Computed values

Crystal; Space group; System; Method; Remark; Result
BaAg2Cu2S3; Cmcm; -; a learned potential, Reuss's bound at 300 K, on a structure that the potential relaxed and DFT didn't; -; Reuss bulk modulus at 300 K by a learned potential 54.3 GPa
HoCuS2; P3m1; -; r2SCAN+rVV10; -; formation energy -1.62 eV/atom
Hf3W2NiSi3; Amm2; -; r²SCAN; -; formation energy -0.70 eV/atom
Y2TiGeO7; Cm; -; r²SCAN; -; magnetic moment 0.00 μB/atom
Ca2Pd2Ge; Fdd2; -; r²SCAN; -; "mean ε2 of the transitions between bands from 800 to 2500 nm 38.0; mean absorption of a small sphere in water from 700 to 1350 nm 4.9 μm² per μm³; mean absorption of a small sphere in water from 400 to 700 nm 24.6 μm² per μm³"
Zr6RhBi2; P-62m; -; r²SCAN; -; magnetic moment 0.00 μB/atom
rhombohedral La2NiMnO6; R-3; -; r2SCAN+U; -; "density 6.95 g/cm³; energy above competing phases -48 meV/atom"
ThRh2B2; I4/mmm; -; r²SCAN; -; magnetic moment 0.00 μB/atom
Li5H; R-3m; -; r²SCAN; -; formation energy -0.12 eV/atom
Na2RuONCl5; Pmn21; -; r2SCAN+rVV10; -; volume 21.6 Å³/atom
orthorhombic Y2TiO5; -; -; r2SCAN, of the electrons alone, at long wavelengths; -; "refractive index 2.031; birefringence 0.044"
LaBe2Si2; I4/mmm; -; r²SCAN; -; magnetic moment 0.00 μB/atom
KNbOCl4; C2; -; r2SCAN+rVV10; -; "highest vibration at Γ, without the longitudinal shift 733 cm⁻¹; strongest Raman line between 120 and 400 cm⁻¹ 344 cm⁻¹; scattering efficiency of the strongest Raman line between 120 and 400 cm⁻¹ 305.9 10⁻⁹ per cm and steradian; scattering efficiency of all the Raman lines between 120 and 400 cm⁻¹, longitudinal ones aside 1030.3 10⁻⁹ per cm and steradian; share of the strongest Raman line between 120 and 400 cm⁻¹ in the spectrum's area 16 %"
GeSiBr; P-3m1; -; vdW-DF-cx; -; formation energy -0.28 eV/atom
Rb2Pb2O3; I213; -; HSE06; -; calculated least direct gap 2.57 eV
Cs2Y2W3O13; P63/mmc; -; r²SCAN; without LO-TO splitting; highest zone-center phonon 1001 cm-1
Th2O3Br2; R-3m; -; r²SCAN; -; volume 20.9 Å³/atom
Cs2TeO4; P4122; start: r²SCAN; GW (G0W0 from r2SCAN); -; calculated band gap 4.84 eV
CaMg5Sb4; I-4m2; -; r2SCAN+rVV10; -; magnetic moment 0.00 μB/atom
Ho2MgTiO6; P21; -; r²SCAN; without LO-TO splitting; highest zone-center phonon 737 cm-1
Li2Ag5F; R-3m; -; r2SCAN+rVV10; -; volume 14.5 Å³/atom
LiWN2H3; P-6m2; -; vdW-DF3-opt2; -; formation energy -0.49 eV/atom
CsCl-type ScPt; -; -; phonons alone in PBEsol, at 300 K; -; mean free path of electrons at 300 K 4.2 nm
ThTiO4; I41/amd; -; PET-MAD, Reuss's bound at 300 K (on a structure that the potential relaxed and DFT didn't); -; Reuss bulk modulus at 300 K by a learned potential 145 GPa